Simulation summary

According to r2SCAN on r2SCAN+rVV10 geometries, the reaction Si-O + H2O → Si-OH + H-O of one molecule with one Si-O bond in glassy Si₂N₂O (at one 1.64 Å bond picked as typical, with the attacked Si bonded to 1 O and 3 N, and the leaving O to 2 Si at an angle of 114° to the bond) (remark: barely checked against measurements; a learned potential made the glass; probably about 0.2 eV too low, to judge by coupled cluster on molecules; the attacked bond doesn't fully break) has a transition-state energy relative to the gas-phase molecule and pristine glass of 2.27 eV.

At the HSE06-D3(BJ)//r2SCAN+rVV10 level, the reaction O-H* + MoO2Cl2 → O-MoO2Cl* + HCl at a full inhibitor layer of methanesulfonic acid (bound by MeSO3H + OH* → CH3SO3* + H2O; 3.4 per nm²) on a-SiO₂ with a surface OH coverage of 4.1 per nm² (1.45 nm² cell) (remark: not checked against measurements; one patch of a glass that a learned potential made; the slab has a lower form) shows an energy of the transition state with respect to the separated reactants of 1.48 eV, a barrier height measured from the adsorbed state of 2.19 eV, an E(adsorbed products) − E(separated reactants) of 0.26 eV and a reaction energy between isolated reactants and isolated products of 0.62 eV.